Simulation summary

NaCoO2 (P-3m1) was studied in PBE, where its theoretical VBM–CBM gap equals 0.94 eV.
TaNbO5 (Pmm2) ((100) biaxial strain, ε_∥ = +2%, ε_⊥ = 0) was studied in HSE06@PBE, where its theoretical VBM–CBM gap equals 4.06 eV.
Within rVV10, LiH4CoO4 (P-1) is found to have a theoretical VBM–CBM gap of 1.18 eV.
Within HSE06@PBE, CdI2-type MgI2 (P-3m1) (-1.2% biaxial strain in the (0001) plane) is found to have a theoretical VBM–CBM gap of 4.42 eV.